First-principles data

At the LDA level, SeS (space group C2) (remark: doubtful: the cell and its end members may not have kept one structure) shows a mixing energy relative to Se and S in the P3121 structure of 33.84 meV/atom.